* gas-phase dissociative ionization e⁻ + Si(iPr)Cl2 → Si(iPr)Cl⁺ + Cl + 2 e⁻: ωB97M-V//ωB97X-D3(BJ) (remark: not checked against measurements) thermochemical threshold at 0 K 11.48 eV
* gas-phase dissociative electron attachment e⁻ + Mo(NtBu)2Br → Mo(NtBu)2⁻ + Br: r2SCAN-D4//ωB97X-D3(BJ) (remark: not checked against measurements) thermochemical threshold at 0 K 2.98 eV